First-principles data

PtAuCuZn in Pmmm by DFT (LDA) => electronic density of states near the Fermi level (within about 0.2 eV) 0.173 states/eV per atom, average electron speed at the Fermi level 8.148 10⁵ m/s
NbRuNiAl in F-43m by r2SCAN+rVV10 => electronic density of states near the Fermi level (within about 0.2 eV) 0.925 states/eV per atom, average electron speed at the Fermi level 2.970 10⁵ m/s
Ag4Zn2InGa in Cmmm, -0.75% [001] uniaxial strain by DFT-PBEsol => electronic density of states near the Fermi level (within about 0.2 eV) 0.282 states/eV per atom
HfNi3Zn4 in I4/mmm by DFT-PBEsol => electronic density of states near the Fermi level (within about 0.2 eV) 0.480 states/eV per atom, Hill shear modulus 48.60 GPa, aggregate Young's modulus Y (VRH) 130.8 GPa, elastic constant C11 274.6 GPa, elastic constant C12 54.11 GPa, elastic constant C13 102.9 GPa